Calculated properties

| Crystal | Space group | Theory | Colour parameter L* | CIELAB a* | b* (CIELAB color) | CIELAB chroma |
|---|---|---|---|---|---|---|
| V-W-Mo compound VW₄Mo | #164 | r2SCAN | 79 | 2 | 1 | 2 |
| MgPdSi (magnesium palladium silicide) | #14 | r2SCAN | 77 | 2 | 0.00 | 2 |
| Sr₂MgPt₄Sb₃ (strontium magnesium platinum antimonide) | #115 | r2SCAN | 75 | -4 | 7 | 8 |
| Mn-Ga compound MnGa | #139 | r2SCAN | 79 | 1 | 4 | 4 |
| Co-Pd-Ga compound CoPdGa₂ | #123 | r2SCAN | 69 | 0.00 | -4 | 4 |
| Sc-Hf-Ni-Ga compound ScHfNi₄Ga₂ | #187 | r2SCAN | 73 | 4 | 0.00 | 4 |
| Co-Ir compound CoIr₃ | #44 | r2SCAN | 86 | 0.00 | 1 | 1 |
| AgAu3Sn2 | Cmcm | r2SCAN | 87 | -1 | 0.00 | 1 |
| SrRuIrAs2 | I-4m2 | r2SCAN | 71 | 4 | 2 | 5 |
| Mg-Zr-Ru compound MgZr₃Ru₂ | #123 | r2SCAN | 79 | 2 | 8 | 9 |
| LaPt2In5 | Immm | r2SCAN | 82 | 1 | 1 | 1 |
| Ti-Nb compound TiNb₃ | #225 | r2SCAN | 77 | 3 | 0.00 | 3 |
| LiAmSe2 | R-3m | r2SCAN | 55 | -4 | 8 | 8 |
| V₂IrC (vanadium iridium carbide) | #166 | r2SCAN | 83 | 0.00 | -1 | 1 |
| Pd-Au-Zn compound Pd₂Au₂Zn₇ | #12 | r2SCAN | 85 | 3 | 3 | 4 |
| Mn-Ni-Pd-Pt compound MnNiPdPt | #47 | r2SCAN | 81 | -3 | -3 | 4 |
| V-Cr-Fe compound V₂CrFe | #123 | r2SCAN | 79 | 0.00 | -1 | 1 |
| Cu-Au-Al compound CuAu₂Al₂ | #59 | r2SCAN | 83 | 6 | 18 | 19 |
| Mg-Pd-In compound MgPd₃In₂ | #164 | r2SCAN | 77 | 19 | 25 | 32 |
| Zr₂Ni₆Si (zirconium nickel silicide) | #12 | r2SCAN | 79 | 4 | 3 | 5 |
| MgRu₂Si₂ (magnesium ruthenium silicide) | #139 | r2SCAN | 79 | 0.00 | 8 | 8 |
| La-Al compound LaAl | #57 | r2SCAN | 83 | -1 | 0.00 | 1 |
| BaAuGa | P213 | r2SCAN | 75 | 1 | -2 | 2 |
| Pd₆As (palladium arsenide) | #123 | r2SCAN | 80 | 2 | 2 | 3 |
| Y-Ag-Zn compound YAg₈Zn₄ | #139 | r2SCAN | 90 | 0.00 | 8 | 8 |
| Ca-Pt-Ga compound CaPt₂Ga₂ | #139 | r2SCAN | 82 | -2 | 2 | 3 |
| BaCaCuAl | R3m | r2SCAN+rVV10 | 86 | -3 | 9 | 9 |
| SrMgGaAl2 | Imm2 | r2SCAN | 80 | 1 | 3 | 3 |
| Zn-Ga compound Zn₃Ga | #11 | r2SCAN | 90 | 1 | -3 | 3 |
| LaGaAl3 | I4mm | r2SCAN | 81 | 3 | 0.00 | 3 |
| Y-Mg-Ru-Ag compound Y₄MgRu₂Ag | #166 | r2SCAN | 75 | -4 | 3 | 5 |
| Ta-V-Pt compound TaVPt₆ | #123 | r2SCAN | 81 | 1 | -2 | 2 |